compound & symmetry & case & functional & result \\
\hline
HfZr$_{2}$PtAu$_{2}$Al$_{3}$ & No. 38 & - & r2SCAN & lattice constant a 4.112 Å; lattice constant b 11.67 Å; lattice constant c 6.793 Å \\
FeCoNi$_{3}$ & No. 156 & Ga$_\text{Ni}$ (site 6 of 6), 5.56% Ga doping & PBEsol & lattice constant a 2.462 Å; lattice constant c 20.18 Å; mean distance from the doped site to its 12 nearest neighbours 2.488 Å; change in volume per atom 0.570 % \\
AlB2-type TiB2 & P6/mmm & Pb substituting for Ti, 25% Pb & r2SCAN & lattice constant a 3.050 Å; lattice constant c 3.590 Å; mean distance from the doped site to its 12 nearest neighbours 2.549 Å; change in volume per atom 13.33 % \\
Cd3Zn5Te8 & Cm & - & r2SCAN & lattice constant a 7.673 Å; lattice constant b 4.430 Å; lattice constant c 29.29 Å \\
Sr2Zn7Al & C222 & Ba substituting for Sr, 1 in 6 & PBEsol & lattice constant a 6.043 Å; lattice constant b 6.129 Å; lattice constant c 10.73 Å; mean distance from the doped site to its 16 nearest neighbours 3.412 Å; change in volume per atom 1.340 % \\
stannite Cu$_{2}$HgSnS$_{4}$ & - & Si$_\text{S}$, 25% Si doping & r2SCAN & lattice constant a 5.521 Å; lattice constant c 11.36 Å; mean distance from the doped site to its 4 nearest neighbours 2.421 Å; change in volume per atom 0.959 % \\
ScCoIn5 & P4/mmm & - & r2SCAN & lattice constant a 4.482 Å; lattice constant c 7.296 Å \\
K$_{3}$TcC$_{4}$N$_{4}$O$_{2}$ & No. 2 & - & r2SCAN & lattice constant a 6.291 Å; lattice constant b 6.973 Å; lattice constant c 7.451 Å \\